DFT results

* Rh3Ni (space group Pmmm), (110) surface, 4.3 Å film: r2SCAN meta-GGA computed energy band gap 0.00 eV
* monoclinic La<sub>6</sub>Te<sub>3</sub>SeS<sub>2</sub> (space group C2/m), (010) slab, 6.4 Å thin film: EV93 computed energy band gap 0.00 eV